Computed values

| Crystal | Space group | Theory | Result |
|---|---|---|---|
| In2TeSe2 | #9 | r2SCAN+rVV10 | mh* along the heaviest direction 1.84 m_e; energy separation to the next band at the valence band maximum 0.06 eV; minimum energy separation to the next conduction band for states near the CBM 0.43 eV; closest approach in energy of the top valence band to the next lower band around the VBM 0.01 eV |
| TlHF2 | I4/mcm | r2SCAN meta-GGA | mh* along the heaviest direction 1.88 m_e; energy separation to the next band at the valence band maximum 0.14 eV; minimum energy separation to the next conduction band for states near the CBM 1.31 eV; closest approach in energy of the top valence band to the next lower band around the VBM 0.06 eV; mean effective mass m* of the heavier charge carrier 1.14 m_e; heavier-to-lighter carrier mean effective mass ratio 2.40 |